DFT results

Task: estimate the r2SCAN result for Nb<sub>8</sub>AlSb<sub>5</sub> [I422, No. 97].
Answer: shear modulus 71 GPa and Young's modulus 181 GPa

Task: estimate the r2SCAN result for BiW<sub>2</sub>Se<sub>3</sub>SBr<sub>2</sub>Cl [P-1, No. 2].
Answer: shear modulus 12 GPa and Young's modulus 30 GPa

Q: What does r2SCAN give for Ca3Ru4Si4 [I4/mmm]?
A: The shear modulus is 56 GPa and the Young's modulus is 138 GPa.

Q: What does r2SCAN+rVV10 give for Na<sub>2</sub>LaInPb<sub>4</sub> [I4/mmm, No. 139]?
A: The shear modulus is 17 GPa and the Young's modulus is 45 GPa.

Task: estimate the r2SCAN+rVV10 result for CsMgSiTe<sub>3</sub> [P-31m, No. 162].
Answer: shear modulus 15 GPa and Young's modulus 38 GPa

Q: What does r2SCAN give for Cs<sub>2</sub>Ba<sub>3</sub>Mo<sub>3</sub>Re<sub>2</sub>O<sub>20</sub> [I-4, No. 82]?
A: The shear modulus is 12 GPa and the Young's modulus is 31 GPa.

Q: What does r2SCAN give for Cr3Os2Ag2 [I4/mmm]?
A: The shear modulus is 76 GPa and the Young's modulus is 195 GPa.

Q: What does r2SCAN+rVV10 give for Sc<sub>4</sub>Si<sub>3</sub>Te [Cmcm, No. 63]?
A: The shear modulus is 56 GPa and the Young's modulus is 133 GPa.

Task: estimate the r2SCAN result for CaHf<sub>2</sub>N<sub>3</sub> [Immm, No. 71].
Answer: shear modulus 73 GPa and Young's modulus 190 GPa

Task: estimate the r2SCAN result for MgZrSb [P4/nmm, No. 129].
Answer: shear modulus 43 GPa and Young's modulus 109 GPa

Task: estimate the r2SCAN+D4 result for H<sub>4</sub>Si<sub>3</sub>O<sub>4</sub> [P2<sub>1</sub>/c, No. 14].
Answer: shear modulus 12 GPa and Young's modulus 28 GPa

Task: estimate the r2SCAN result for Zr<sub>3</sub>In [I4/mmm, No. 139].
Answer: shear modulus 52 GPa and Young's modulus 132 GPa

Task: estimate the r2SCAN result for Th3As5S [C2/m].
Answer: shear modulus 54 GPa and Young's modulus 137 GPa

Q: What does r2SCAN give for Zr<sub>3</sub>Ge [I-4, No. 82]?
A: The shear modulus is 58 GPa and the Young's modulus is 148 GPa.

Task: estimate the r2SCAN result for HfGe<sub>2</sub>O<sub>6</sub> [P4<sub>2</sub>/mnm, No. 136].
Answer: shear modulus 128 GPa and Young's modulus 326 GPa

Task: estimate the r2SCAN result for CaCu5-type LaCu<sub>5</sub>.
Answer: shear modulus 32 GPa and Young's modulus 87 GPa

Task: estimate the r2SCAN result for BiAuO<sub>2</sub> [P2<sub>1</sub>/m, No. 11].
Answer: shear modulus 21 GPa and Young's modulus 57 GPa

Task: estimate the r2SCAN result for Bi<sub>3</sub>GeVMoO<sub>12</sub> [Cc, No. 9].
Answer: shear modulus 45 GPa and Young's modulus 119 GPa

Q: What does r2SCAN give for Cu<sub>4</sub>Ge [I4/m, No. 87]?
A: The shear modulus is 48 GPa and the Young's modulus is 130 GPa.

Q: What does PBEsol give for CaHf8Zr12Nb6N27 [Fm-3m]?
A: The shear modulus is 162 GPa and the Young's modulus is 408 GPa.

Task: estimate the r2SCAN+rVV10 result for Ag<sub>2</sub>SnTeSe<sub>2</sub> [Cmc2<sub>1</sub>, No. 36].
Answer: shear modulus 11 GPa and Young's modulus 30 GPa

Q: What does r2SCAN give for La<sub>4</sub>Mg<sub>7</sub>Ge<sub>6</sub> [C2/m, No. 12]?
A: The shear modulus is 45 GPa and the Young's modulus is 109 GPa.

Task: estimate the r2SCAN result for TiPd<sub>3</sub>Zn<sub>2</sub> [P2/m, No. 10].
Answer: shear modulus 38 GPa and Young's modulus 106 GPa

Task: estimate the r2SCAN+U result for TiWO5 [C2/m].
Answer: shear modulus 58 GPa and Young's modulus 155 GPa

Q: What does r2SCAN give for La<sub>4</sub>ZrN<sub>5</sub> [I4, No. 79]?
A: The shear modulus is 70 GPa and the Young's modulus is 177 GPa.

Task: estimate the r2SCAN result for Pb<sub>2</sub>Ge(SeO<sub>3</sub>)<sub>4</sub> [P2<sub>1</sub>/c, No. 14].
Answer: shear modulus 28 GPa and Young's modulus 68 GPa

Task: estimate the r2SCAN+rVV10 result for SrPbS2 [I41/amd].
Answer: shear modulus 32 GPa and Young's modulus 80 GPa

Task: estimate the r2SCAN result for Ba<sub>2</sub>P<sub>7</sub>Br [P2<sub>1</sub>/m, No. 11].
Answer: shear modulus 17 GPa and Young's modulus 43 GPa

Q: What does r2SCAN give for GdY<sub>7</sub>Si<sub>8</sub>O<sub>28</sub> [P1, No. 1]?
A: The shear modulus is 62 GPa and the Young's modulus is 158 GPa.

Q: What does r2SCAN+rVV10 give for AuSnF9 [P-3]?
A: The shear modulus is 16 GPa and the Young's modulus is 40 GPa.

Task: estimate the r2SCAN result for Ta<sub>4</sub>Hg<sub>2</sub>GaC<sub>2</sub> [P6<sub>3</sub>/mmc, No. 194].
Answer: shear modulus 81 GPa and Young's modulus 209 GPa

Q: What does r2SCAN give for Cu6InGe [P4/mmm]?
A: The shear modulus is 47 GPa and the Young's modulus is 126 GPa.